Calculated properties

Tl3In2I5 (C2/m) by PET-OMat-S (machine-learned potential) (remark: without LO-TO splitting) → top zone-centre optical mode 68 1/cm
Hf5In (P-62m), (10-10) surface, 18.8 Å film by DFT-HSE06 → theoretical energy gap 0.0 eV
InAl3As3Sb (P3m1), (11-20) surface, 6.2 Å thick film by GAM → theoretical energy gap 0.9 eV
Ta4Mo3 (C2/m) by SevenNet-l3i5 (machine-learned potential) → formation energy from the elements -0.1 eV/atom
LaAuSi (P6_3mc), neutral V_La defect, 24-site supercell by DFT (LDA) → mean density of states in a window of roughly ±0.4 eV centred on EF 0.653 states/eV per atom
pseudowollastonite-type SrSiO3, Ge_O defect (site 4 of 5), sublattice concentration 1/18 by DFT-HSE06 → a 13.04 Å, length of lattice vector b 7.285 Å, unit-cell parameter c 11.25 Å, average nearest-neighbor distance at the doped site 2.305 Å, volume change per atom 7.849 %
YPS (P4/nmm) by DFT-HSE06 → volume 19 Å^3/atom
Ti3V2Mo (Cmmm) by PET-OMat-S (machine-learned potential) (remark: not the ground state) → volume 16 Å^3/atom
CaLaInGa (F-43m) by MVS → mean density of states in a window of roughly ±0.2 eV centred on EF 0.573 states/eV per atom, mean Fermi velocity ⟨vF⟩ 5.679 10⁵ m/s
half-Heusler HfPtPb (F-43m), (110) surface, 4.5 Å film by DFT-r2SCAN → surface formation energy 1.4 J/m2
Pt3Ag (P-6m2), Cu_Ag defect, sublattice concentration 1/9 by DFT-r2SCAN → mean density of states in a window of roughly ±0.4 eV centred on EF 1.029 states/eV per atom
B2 PtAl by DFT-r2SCAN (remark: doubtful) → reflectance at 589 nm 53.19 %, refractive index at a wavelength of 589 nm 1.543, 589 nm extinction coefficient 2.592, refractive index at a wavelength of 193 nm 2.233